Computed values

With RPBE on r2SCAN geometries, we obtain for Fe impurity in NZr (Fm-3m) (chemical potentials bounded by the elemental phases or spontaneous vacancy formation, competing compounds not considered) (remark: the same calculation in r2SCAN missed its lab check) an equilibrium activation energy for diffusion by the Zr vacancy mechanism, relative to its most stable site (Zr-rich limit) of 4.92 eV, an equilibrium E_a for N-vacancy-assisted diffusion from the ground-state site, Zr-rich of 2.47 eV, an equilibrium E_a for Zr-vacancy-assisted diffusion from the ground-state site, N-rich of 2.63 eV and an equilibrium activation energy for diffusion by the N vacancy mechanism, relative to its most stable site (N-rich limit) of 8.06 eV.
With optB86b-vdW on r2SCAN geometries, we obtain for Sc impurity in Si2Zr (Cmcm) (chemical potentials bounded by the elemental phases or spontaneous vacancy formation, competing compounds not considered) (remark: the same calculation in r2SCAN missed its lab check) an equilibrium activation energy for diffusion by the Zr vacancy mechanism, relative to its most stable site (Zr-rich limit) of 8.96 eV and an equilibrium E_a for Zr-vacancy-assisted diffusion from the ground-state site, Si-rich of 6.57 eV.